PBEsol on r2SCAN+rVV10 geometries predicts that an unsupported 5-cation-layer (111) slab cleaved from ferroelectric o-ZrO₂ (Pca21) (polar axis along c, 1 O per surface replaced by 2 F each, per 46 Å² cell) (remark: not checked against measurements; it may have no barrier to the lower form; only metastable) has a vacuum level at the polarization's positive face minus that at its negative face of -1.15 eV.
LDA on r2SCAN+rVV10 geometries predicts that an unsupported 8-cation-layer (101) slab cleaved from ferroelectric o-HfO₂ (Pca21) ([001] polar axis, two-sided HCl adsorption, 3 per side per 36 Å² cell, sides defined by the as-cut polarization) (remark: not checked against measurements; the film left that phase as it relaxed, and what it became depends on the search; sensitive to the arrangement of H) has a vacuum level at the polarization's positive face minus that at its negative face of -0.27 eV.
r2SCAN on r2SCAN+rVV10 geometries predicts that a free-standing wurtzite (P6_3mc) AlN(0001) slab with 3 cation layers (2×2 supercell, 3 OH⁻ adsorbed on the positive surface and as many H⁺ on the negative surface per 33 Å² cell) (remark: not checked against measurements; sensitive to the arrangement of H) has a vacuum level at the polarization's positive face minus that at its negative face of 0.85 eV.
r2SCAN+rVV10 gives an unsupported 6-cation-layer (001) slab cleaved from ferroelectric o-Hf₀.₅Zr₀.₅O₂ (Pca21) (polar c axis, alternating Hf and Zr planes, 1 NH₃ adsorbed on each surface per 26 Å² cell, surfaces labeled by the as-cut polarization) (remark: not checked against measurements; the film left that phase as it relaxed, and what it became depends on the search; sensitive to the arrangement of H) a vacuum level at the polarization's positive face minus that at its negative face of 0.02 eV.
LDA on r2SCAN+rVV10 geometries predicts that a free-standing wurtzite (P6_3mc) ZnO(0001) slab with 10 cation layers (uncovered surfaces) (remark: not checked against measurements; the relaxation didn't fully converge; unsure, as the film's gap is nearly or fully closed in r2SCAN+rVV10) has a vacuum level at the polarization's positive face minus that at its negative face of -3.70 eV.